Task: estimate the harmonic transition-state theory on optB88-vdW//rev-vdW-DF2 result for the surface reaction H2O(ads) → OH(ads) + H(ads) on Cp-covered Rh(111) (1.9 Cp nm⁻²) (cell cross-section 1.57 nm^2) (remark: the same calculation in rev-vdW-DF2 missed its lab check on clean surfaces' barriers).
Answer: log₁₀ of the forward rate constant kf (s⁻¹) at 200 °C 4.7, log₁₀ of the forward rate constant kf (s⁻¹) at 300 °C 5.9, log₁₀ of the forward rate constant kf (s⁻¹) at 400 °C 6.7, log10 of the backward rate constant in site⁻¹ s⁻¹ at 300 °C and unit coverages 6.7 and log10 of the reactive sticking probability at 300 °C, assuming no blocking by the layer -4.5

Q: What does harmonic transition-state theory on r²SCAN+rVV10//rev-vdW-DF2 give for the surface reaction CH2C_ads → CHC_ads + H_ads on single-crystal Ir(100) (remark: the same calculation in rev-vdW-DF2 missed its lab check on barriers)?
A: The log₁₀ of the forward rate constant kf (s⁻¹) at 200 °C is 10.1, the log₁₀ of the forward rate constant kf (s⁻¹) at 300 °C is 10.6, the log₁₀ of the forward rate constant kf (s⁻¹) at 400 °C is 10.9 and the log10 of the backward rate constant in site⁻¹ s⁻¹ at 300 °C and unit coverages is 5.6.

Task: estimate the harmonic transition-state theory on optB88-vdW//rev-vdW-DF2 result for the decomposition of adsorbed SiCl2F2 to adsorbed SiClF2 and adsorbed Cl on silicon-terminated HfSi(210) (indexed with b < c < a) (remark: the same calculation in rev-vdW-DF2 missed its lab check on barriers; DFT didn't follow the whole path).
Answer: log₁₀ of the forward rate constant kf (s⁻¹) at 200 °C 8.6, log₁₀ of the forward rate constant kf (s⁻¹) at 300 °C 9.2, log₁₀ of the forward rate constant kf (s⁻¹) at 400 °C 9.7, log10 of the backward rate constant in site⁻¹ s⁻¹ at 300 °C and unit coverages -6.7 and log10 of the reaction probability per incident gas molecule at 300 °C -1.9

Q: What does harmonic transition-state theory on rev-vdW-DF2 give for the reaction Al(CH3)3* → Al(CH3)2* + CH3* on Al/Ni-terminated NiAl(110) precovered with 1.2 dmap per nm² (1.64 nm² cell, dmap: 1-dimethylamino-2-propoxide) (remark: this method missed its lab check on clean surfaces' barriers; the layer rearranges into a lower form than its reference; counts from the reactant's rearranged layer; the top may be too high, as its layer is in a higher form than the reactant's; the search may have missed a lower arrangement of the layer; may be too fast, as any rise to the separated fragments isn't counted)?
A: The log₁₀ of the forward rate constant kf (s⁻¹) at 200 °C is 8.3, the log₁₀ of the forward rate constant kf (s⁻¹) at 300 °C is 9.1 and the log₁₀ of the forward rate constant kf (s⁻¹) at 400 °C is 9.7.

Q: What does harmonic transition-state theory on optB88-vdW//rev-vdW-DF2 give for splitting of CHCHCH* into co-products C2H2* and CH* on the (111) face of platinum (remark: the same calculation in rev-vdW-DF2 missed its lab check on barriers)?
A: The log₁₀ of the forward rate constant kf (s⁻¹) at 200 °C is 1.9, the log₁₀ of the forward rate constant kf (s⁻¹) at 300 °C is 3.9, the log₁₀ of the forward rate constant kf (s⁻¹) at 400 °C is 5.4 and the log10 of the backward rate constant in site⁻¹ s⁻¹ at 300 °C and unit coverages is -0.2.

Q: What does harmonic transition-state theory on r²SCAN+rVV10//rev-vdW-DF2 give for the reaction MoCl5* → MoCl4* + Cl* on Mo(110) precovered with 14.3 Al per nm² (1.12 nm² cell) (remark: the same calculation in rev-vdW-DF2 missed its lab check on clean surfaces' barriers; it may split as it lands; may be too fast, as any rise to the separated fragments isn't counted)?
A: The log₁₀ of the forward rate constant kf (s⁻¹) at 200 °C is 12.1, the log₁₀ of the forward rate constant kf (s⁻¹) at 300 °C is 12.2 and the log₁₀ of the forward rate constant kf (s⁻¹) at 400 °C is 12.3.

Task: estimate the harmonic transition-state theory on r²SCAN+rVV10//rev-vdW-DF2 result for the reaction Mo(cyclo[CCHCHCHCH])* → Mo* + cyclo[CCHCHCHCH]* on Si-terminated hexagonal MoSi2(10-11) (remark: the same calculation in rev-vdW-DF2 missed its lab check on barriers; DFT didn't follow the whole path).
Answer: log₁₀ of the forward rate constant kf (s⁻¹) at 200 °C -10.3, log₁₀ of the forward rate constant kf (s⁻¹) at 300 °C -6.1, log₁₀ of the forward rate constant kf (s⁻¹) at 400 °C -3.1 and log10 of the backward rate constant in site⁻¹ s⁻¹ at 300 °C and unit coverages 9.6

Q: What does harmonic transition-state theory on r²SCAN+rVV10//rev-vdW-DF2 give for HCOOH* → HCO* + OH* on the Ru(10-15) surface with 1.8 (EtCp) nm⁻² preadsorbed (cell cross-section 1.69 nm^2) (remark: the same calculation in rev-vdW-DF2 missed its lab check on clean surfaces' barriers; an adsorbed state may be short-lived)?
A: The log₁₀ of the forward rate constant kf (s⁻¹) at 200 °C is 7.3, the log₁₀ of the forward rate constant kf (s⁻¹) at 300 °C is 8.4 and the log₁₀ of the forward rate constant kf (s⁻¹) at 400 °C is 9.1.

Task: estimate the harmonic transition-state theory on optB88-vdW//rev-vdW-DF2 result for the reaction Cu(CH3C(O)CHC(CH2)O)(P(CH3)3)* → Cu(P(CH3)3)* + CH3C(O)CHC(CH2)O* on Al/Cu-terminated η2-CuAl(001) (axes b < c < a) (remark: the same calculation in rev-vdW-DF2 missed its lab check on barriers; a bond is so stretched that an adsorbate may be little more than its pieces).
Answer: log₁₀ of the forward rate constant kf (s⁻¹) at 200 °C 11.0, log₁₀ of the forward rate constant kf (s⁻¹) at 300 °C 11.3 and log₁₀ of the forward rate constant kf (s⁻¹) at 400 °C 11.4

Task: estimate the harmonic transition-state theory on RPBE//rev-vdW-DF2 result for adsorbed CH2NH2 splitting into adsorbed CH2 and NH2 on θ-CuAl2(101) (Al/Cu-terminated).
Answer: log₁₀ of the forward rate constant kf (s⁻¹) at 200 °C 1.7, log₁₀ of the forward rate constant kf (s⁻¹) at 300 °C 3.9, log₁₀ of the forward rate constant kf (s⁻¹) at 400 °C 5.5 and log10 of the backward rate constant in site⁻¹ s⁻¹ at 300 °C and unit coverages -1.0

Task: estimate the harmonic transition-state theory on optB88-vdW//rev-vdW-DF2 result for the reaction Co(tmeda)Cl2* → Co(CH3N(CH2)CH2CH2N(CH3)CH3)Cl2* + H* on Si-terminated CoSi2(111) precovered with 2.7 N(CH3)2 per nm² (1.49 nm² cell, tmeda: tetramethylethylenediamine) (remark: the same calculation in rev-vdW-DF2 missed its lab check on clean surfaces' barriers; a bond is so stretched that an adsorbate may be little more than its pieces; includes a transfer of charge that depends on the cell, and is probably overstated; may be too fast, as any rise to the separated fragments isn't counted; further bonds break past the saddle).
Answer: log₁₀ of the forward rate constant kf (s⁻¹) at 200 °C -7.7, log₁₀ of the forward rate constant kf (s⁻¹) at 300 °C -4.2 and log₁₀ of the forward rate constant kf (s⁻¹) at 400 °C -1.7

Q: What does harmonic transition-state theory on RPBE//rev-vdW-DF2 give for RuH2(PF3)4(ads) → RuH(PF3)4(ads) + H(ads) on RuAl(100) (Al termination, Al precoverage 14.9 nm⁻²) (cell cross-section 1.61 nm^2) (remark: the layer is metastable; may be too fast, as any rise to the separated fragments isn't counted; the reactant is unbound in this method, so this means little)?
A: The log₁₀ of the forward rate constant kf (s⁻¹) at 200 °C is 11.6, the log₁₀ of the forward rate constant kf (s⁻¹) at 300 °C is 11.9 and the log₁₀ of the forward rate constant kf (s⁻¹) at 400 °C is 12.1.

Q: What does harmonic transition-state theory on optB88-vdW//rev-vdW-DF2 give for the reaction Co(iPr-amd)2* → Co(iPr-amd)* + iPr-amd* on Co/Si-terminated CoSi(100) precovered with 20.5 Co per nm² (1.56 nm² cell, iPr-amd: N,N'-diisopropylacetamidinate) (remark: the same calculation in rev-vdW-DF2 missed its lab check on clean surfaces' barriers; only an estimate, as no saddle converged; may be too fast, as any rise to the separated fragments isn't counted)?
A: The log₁₀ of the forward rate constant kf (s⁻¹) at 200 °C is 1.6, the log₁₀ of the forward rate constant kf (s⁻¹) at 300 °C is 3.5, the log₁₀ of the forward rate constant kf (s⁻¹) at 400 °C is 4.9 and the log10 of the reaction probability per incident gas molecule at 300 °C is 0.0.

Task: estimate the harmonic transition-state theory on rev-vdW-DF2 result for CH3CHCH2(a) → CH3CCH2(a) + H(a) on Ti5Si3(0001)-Si/Ti (remark: this method missed its lab check on barriers; the program warned about an electronic state).
Answer: log₁₀ of the forward rate constant kf (s⁻¹) at 200 °C 7.2, log₁₀ of the forward rate constant kf (s⁻¹) at 300 °C 8.2, log₁₀ of the forward rate constant kf (s⁻¹) at 400 °C 8.9, log10 of the backward rate constant in site⁻¹ s⁻¹ at 300 °C and unit coverages -3.2 and log10 of the reaction probability per incident gas molecule at 300 °C 0.0

Q: What does harmonic transition-state theory on r²SCAN+rVV10//rev-vdW-DF2 give for the reaction TiCpCl3* → TiCpCl2* + Cl* on Al-terminated γ-TiAl(110) precovered with 3.7 CH3CH(CH2)CH3 per nm² (cell cross-section 1.37 nm^2) (remark: the same calculation in rev-vdW-DF2 missed its lab check on clean surfaces' barriers; the surface itself rearranges; the barrier may be too high, as the path starts above the reactants' lowest state; the energy of spin polarization is rev-vdW-DF2's; the layer rearranges into a higher form than its reference, and a lower one may exist; may include a further rebuilding of the surface; the slab's lower magnetic state isn't used; may be too fast, as any rise to the separated fragments isn't counted)?
A: The log₁₀ of the forward rate constant kf (s⁻¹) at 200 °C is 5.6, the log₁₀ of the forward rate constant kf (s⁻¹) at 300 °C is 6.9 and the log₁₀ of the forward rate constant kf (s⁻¹) at 400 °C is 7.8.

Q: What does harmonic transition-state theory on r²SCAN+rVV10//rev-vdW-DF2 give for the AlH2Br–H bond-breaking step AlH3Br* → AlH2Br* + H* on Al-terminated D023-ZrAl3(110) (remark: the same calculation in rev-vdW-DF2 missed its lab check on barriers)?
A: The log₁₀ of the forward rate constant kf (s⁻¹) at 200 °C is 12.3, the log₁₀ of the forward rate constant kf (s⁻¹) at 300 °C is 12.4, the log₁₀ of the forward rate constant kf (s⁻¹) at 400 °C is 12.6 and the log10 of the backward rate constant in site⁻¹ s⁻¹ at 300 °C and unit coverages is 9.7.